Calculated properties

BaCuIrO5 [C2/c]
functional: r2SCAN+U
magnitude of e²qQ/h at the Cu site: 88.8 MHz
highest nuclear quadrupole resonance frequency of copper: 44.4 MHz

copper(I) nitrate [R-3c, No. 167]
functional: r2SCAN meta-GGA
average net Bader charge per Cu atom: 0.99 e
average net Bader charge per N atom: 0.83 e
average net Bader charge per O atom: -0.61 e

SrY(BO3)2 [R-3]
functional: r2SCAN meta-GGA
Im ε_inter at ħω = 3 eV: 0.00
Im ε_inter at ħω = 5 eV: 0.11

LaIrGa5 [P4/mmm, No. 123]
functional: r2SCAN meta-GGA
number of electrons in occupied 5d states per La atom: 2.6
mean energy of the filled lanthanum 5d states measured from the Fermi level: -2.84 eV
number of electrons in occupied 4f states per La atom: 0.2
mean energy of the filled lanthanum 4f states measured from the Fermi level: -1.50 eV
number of electrons in occupied 5d states per Ir atom: 8.0
mean energy of the filled iridium 5d states measured from the Fermi level: -3.22 eV